Simulation summary

With r²SCAN, we obtain for the (001) surface of CuTaO3 [C2/m] (on: cation) an E_ads (H2O, metal/metalloid ion site) of -1.32 eV, an E_ads (NH3, metal/metalloid ion site) of -1.71 eV and a relative energy of adsorption ΔEad(H2O) − ΔEad(NH3) at a surface metal or metalloid ion of 0.39 eV.
Calculations on Pb3Er8Bi5Te24 [Cm] with r2SCAN+rVV10 yield a shear modulus of 15 GPa and a Young's modulus (Y) of 38 GPa.
With r²SCAN, we obtain for tetragonal Ca2SrBaF8 [I4/mmm, no. 139] an average volume per atom of 15.6 Å³ per atom.
Calculations on the orthorhombic Tl2PdCa(010) surface [Cmcm, no. 63] (slab: large) with r²SCAN yield a H adsorption energy (r2SCAN) of 0.11 eV, a r²SCAN adsorption energy of CO of -0.64 eV and an E_ads(H) − E_ads(CO) (r²SCAN) of 0.75 eV.
With r²SCAN, we obtain for tetragonal InPtMg5 [P4/mmm, no. 123] a ΔEf of -0.41 eV atom⁻¹.
Calculations on hexagonal trilithium nitride (Li3N) [P63/m, no. 176] with r²SCAN yield a shear modulus of 32 GPa and a Young's modulus (Y) of 78 GPa.
Calculations on Rb2Cd2BrCl5 [Pmc21] with r2SCAN+rVV10 yield a theoretical bandgap of 2.72 eV.
Calculations on ScZr6TaN8 [Fm-3m] with PBEsol yield a ΔEf of -1.86 eV atom⁻¹.
Calculations on monoclinic Sn6AlBiO16 [C2/m, no. 12] with r²SCAN yield a theoretical bandgap of 1.02 eV.
With r2SCAN+rVV10, we obtain for Ni5CuZnGa2As [R3m] an average volume per atom of 11.6 Å³ per atom.
With HSE06, we obtain for rhombohedral PtSrO3 [R-3, no. 148] a theoretical lowest direct bandgap of 3.06 eV.
With r2SCAN+rVV10, we obtain for Bi7RuO8(NO3)8 [P2] an average volume per atom of 12.0 Å³ per atom.
Calculations on ZrSn3O8 [P21212] with PBEsol yield a bulk modulus B of 178 GPa.
Calculations on orthorhombic Pd7Nb3Te2 [Immm, no. 71] with r²SCAN yield a bulk modulus B of 46 GPa.
Calculations on the trigonal Rh5La6(11-20) surface [P-31m, no. 162] with r²SCAN yield a specific surface energy of 0.96 J/m2.
Calculations on orthorhombic Ga2Co3Mn3 [Pmmm, no. 47] with r²SCAN yield an average volume per atom of 12.8 Å³ per atom.
With HSE06, we obtain for CaPbMgWO6 [P21] a theoretical lowest direct bandgap of 3.81 eV.
With r²SCAN, we obtain for monoclinic IrLa2 [C2/m, no. 12] (no spin) an average volume per atom of 31.9 Å³ per atom.
Calculations on orthorhombic CsGaNH2F3 [P212121, no. 19] with HSE06 yield a theoretical lowest direct bandgap of 5.42 eV, a theoretical band-gap energy (incl. SOC) of 5.42 eV, a calculated density of 3.41 g/cm3 and an energy relative to competing phases of 72 meV/atom.
Calculations on CeHfO2N [Pna21] with r²SCAN yield a bulk modulus B of 186 GPa.
Calculations on hexagonal Hf2GeAs [P63/mmc, no. 194] with r²SCAN yield a shear modulus of 75 GPa and a Young's modulus (Y) of 188 GPa.
With r²SCAN, we obtain for hexagonal AlW2C [P63/mmc, no. 194] an average volume per atom of 13.2 Å³ per atom.
Calculations on Nb3V7O20 [Cm] with r²SCAN yield an average volume per atom of 10.5 Å³ per atom.
With r2SCAN+rVV10, we obtain for LiCuSiS3 [P42/mnm] a total magnetic moment per atom of 0.00 μ_B/atom.
With PBEsol, we obtain for cubic Ti3ZnLi2O8 [P4332, no. 212] a ΔEf of -2.69 eV atom⁻¹.
With RPBE, we obtain for the (001) facet of tetragonal cupric telluride (CuTe) [P4/nmm, no. 129] a RPBE adsorption energy of CO of -0.02 eV, a RPBE adsorption energy of COOH of 0.82 eV and a difference in adsorption energies ΔΔE_ads(CO − COOH) at the RPBE level of -0.84 eV.
Calculations on orthorhombic Ta3Se7 [Pmmn, no. 59] with r2SCAN+rVV10 yield a calculated density of 8.17 g/cm3, an energy relative to competing phases of 43 meV/atom, a cohesive energy Ec of 5.22 eV atom⁻¹ and a density of states at the Fermi level of 0.29 per eV per atom.
Calculations on Mg2HgCdSe4 [I-42m] with G0W0@r2SCAN (with r2SCAN's spin-orbit coupling added) yield a theoretical min. direct gap (G0W0, incl. SOC) of 2.28 eV and a theoretical minimum direct gap minus fundamental gap from G0W0 with spin-orbit coupling of 0.00 eV.
With r²SCAN, we obtain for PaVSiO7 [P213] a calculated density of 3.81 g/cm3, an energy relative to competing phases of 16 meV/atom and a cohesive energy Ec of 6.67 eV atom⁻¹.
Calculations on Sr2ScAsO6 [Fm-3m] with r²SCAN yield an average volume per atom of 11.9 Å³ per atom.
With r²SCAN, we obtain for orthorhombic Mg2BaN2 [Pnma, no. 62] a total magnetic moment per atom of 0.00 μ_B/atom.
Calculations on orthorhombic Mg7Y [Cmcm, no. 63] with r²SCAN yield a ΔEf of -0.01 eV atom⁻¹.